Simulation summary

| Compound | Method | Remark | Energy of the substitutional In above the most stable state of In there [eV] | Energy of the pair of substitutional In and a vacancy on Ru sites above the most stable state of In there [eV] | Energy of the In interstitial or interstitialcy above the most stable state of In there [eV] |
|---|---|---|---|---|---|
| In diffusion along the Σ7 (21-30)[0001] symmetric tilt grain boundary in hcp Ru | RPBE | the same calculation in r2SCAN missed its lab check | 0.00 | 0.87 | 1.00 |